Calculated properties

We ran r²SCAN+rVV10 on La4Bi2PSe in P2/m and found that its width of the hyperbolic region is 0.00 eV and its mean interband ε″ (800–2500 nm) is 3.1.
When KPt5Ge2 in Immm is calculated with DFT-r2SCAN, the width of the hyperbolic region is 0.00 eV and the mean interband ε″ (800–2500 nm) is 30.
We ran DFT-r2SCAN on MgRh2B in Pmma and found that its width of the hyperbolic region is 0.00 eV and its mean interband ε″ (800–2500 nm) is 24.
We ran DFT-r2SCAN on TiCuZnIn in Pmmm and found that its width of the hyperbolic region is 0.00 eV and its mean interband ε″ (800–2500 nm) is 43.
When Pd5ZnAl4 in P4/mmm is calculated with DFT-r2SCAN, the width of the hyperbolic region is 0.00 eV and the mean interband ε″ (800–2500 nm) is 13.
We ran DFT-r2SCAN on Ni5SbAs in P4/mmm and found that its width of the hyperbolic region is 0.00 eV and its mean interband ε″ (800–2500 nm) is 30.
When Ba2SrZn3 in P4/mmm is calculated with DFT-r2SCAN, the width of the hyperbolic region is 0.00 eV and the mean interband ε″ (800–2500 nm) is 27.
We ran DFT-r2SCAN on Ba2Mg17 in R-3m and found that its width of the hyperbolic region is 0.00 eV and its mean interband ε″ (800–2500 nm) is 52.
We ran DFT-r2SCAN on NbPdZn in Cmcm and found that its width of the hyperbolic region is 0.00 eV and its mean interband ε″ (800–2500 nm) is 46.
When Y8Ge3Te4S in R-3m is calculated with r²SCAN+rVV10, the width of the hyperbolic region is 0.00 eV and the mean interband ε″ (800–2500 nm) is 3.8.
We ran r²SCAN+rVV10 on La4AsPTe2 in P2/m and found that its width of the hyperbolic region is 0.00 eV and its mean interband ε″ (800–2500 nm) is 5.3.
When ZnGaAl2 in P63/mmc is calculated with DFT-r2SCAN, the width of the hyperbolic region is 0.00 eV and the mean interband ε″ (800–2500 nm) is 127.
When LaCu3In2 in Cmmm is calculated with DFT-r2SCAN, the width of the hyperbolic region is 0.00 eV and the mean interband ε″ (800–2500 nm) is 31.
When YNi3Zn9 in C2/m is calculated with DFT-r2SCAN, the width of the hyperbolic region is 0.00 eV and the mean interband ε″ (800–2500 nm) is 48.
When SrLa2P in R3m is calculated with r²SCAN+rVV10, the width of the hyperbolic region is 0.00 eV and the mean interband ε″ (800–2500 nm) is 26.
When Sr6PdAg5 in Cmmm is calculated with DFT-r2SCAN, the width of the hyperbolic region is 0.00 eV and the mean interband ε″ (800–2500 nm) is 3.0.
We ran DFT-r2SCAN on Y3Mg3IrCuAg in P-6 and found that its width of the hyperbolic region is 0.00 eV and its mean interband ε″ (800–2500 nm) is 41.
When Y3Pt2 in P4/mbm is calculated with DFT-r2SCAN, the width of the hyperbolic region is 0.00 eV and the mean interband ε″ (800–2500 nm) is 48.
We ran DFT-r2SCAN on Ni5Zn2AlB2 in P4/mbm and found that its width of the hyperbolic region is 0.00 eV and its mean interband ε″ (800–2500 nm) is 42.
We ran DFT-r2SCAN on Y2ScAlN in P4/mmm and found that its width of the hyperbolic region is 0.00 eV and its mean interband ε″ (800–2500 nm) is 7.2.
We ran DFT-r2SCAN on Sc4Ag3Au in P4/mmm and found that its width of the hyperbolic region is 0.00 eV and its mean interband ε″ (800–2500 nm) is 16.
When MoFe2Rh5 in I4/mmm is calculated with DFT-r2SCAN, the width of the hyperbolic region is 0.00 eV and the mean interband ε″ (800–2500 nm) is 78.
We ran DFT-r2SCAN on Ti3PN2 in P6_3/mmc and found that its width of the hyperbolic region is 0.00 eV and its mean interband ε″ (800–2500 nm) is 53.
When SrMg5Au3 in Cmcm is calculated with DFT-r2SCAN, the width of the hyperbolic region is 0.00 eV and the mean interband ε″ (800–2500 nm) is 40.
We ran DFT-r2SCAN on Sr2CaPt4In3 in P-4m2 and found that its width of the hyperbolic region is 0.00 eV and its mean interband ε″ (800–2500 nm) is 35.
We ran DFT-r2SCAN on YSc2Mg5 in I4/mmm and found that its width of the hyperbolic region is 0.00 eV and its mean interband ε″ (800–2500 nm) is 36.
We ran DFT-r2SCAN on YAg2Zn2 in C2/m and found that its width of the hyperbolic region is 0.00 eV and its mean interband ε″ (800–2500 nm) is 33.
We ran DFT-r2SCAN on ScGaSn in Cmcm and found that its width of the hyperbolic region is 0.00 eV and its mean interband ε″ (800–2500 nm) is 43.
We ran DFT-r2SCAN on Ti3CAsN in P-3m1 and found that its width of the hyperbolic region is 0.00 eV and its mean interband ε″ (800–2500 nm) is 52.
We ran DFT-r2SCAN on Ca2Mg in P4/mmm and found that its width of the hyperbolic region is 0.00 eV and its mean interband ε″ (800–2500 nm) is 19.
We ran DFT-r2SCAN on Y2PdCu3Ge4 in P-4m2 and found that its width of the hyperbolic region is 0.00 eV and its mean interband ε″ (800–2500 nm) is 34.
When CaNi5Al7 in Imm2 is calculated with DFT-r2SCAN, the width of the hyperbolic region is 0.00 eV and the mean interband ε″ (800–2500 nm) is 49.